Calculated properties

With DFT-HSE06, we obtain for Sr2SbI (space group #166) an elastic Debye temperature of 169.2 K.

Calculations on Zn3SnHg2S6 (space group #1) with DFT-r2SCAN yield an elastic Debye temperature of 156.3 K.

With PET-OMat-S (machine-learned potential), we obtain for Mg3CdO4 (space group #65) an elastic Debye temperature of 627.5 K.

Calculations on Zr2CuAl (space group P4/mmm) with DFT-PBEsol yield an elastic Debye temperature of 367.5 K.

With DFT-PBEsol, we obtain for carborundum (space group #58) an elastic Debye temperature of 1063 K. Experiment gives SiC (3C, F-43m) a Debye temperature of 1200 K (quoted as acoustic-phonon Debye temperature, approximate).

With DFT-PBEsol, we obtain for TiAg (space group #123) an elastic Debye temperature of 297.3 K.

With DFT-PBEsol, we obtain for Cr3Pt4Cu (space group #123) (remark: not the ground state) an elastic Debye temperature of 427.2 K.

Calculations on ThBi (space group Imma) with MACE-MPA-0 (machine-learned potential) yield an elastic Debye temperature of 121.0 K.